triclinic As₂Ga₇N₃Sb₂ (P1) by r2SCAN -> ΔH_mix relative to Ga₇N₃As₄ (R3) and Ga₇N₃Sb₄ (R3) 19.34 meV atom⁻¹